Simulation summary

At the DFT (PBEsol) level, Mg2Pb3GeSn2S8 (C2/m) (on the lattice of Mg2Pb3GeSn2Se8) shows a calculated smallest direct gap of 0.193 eV.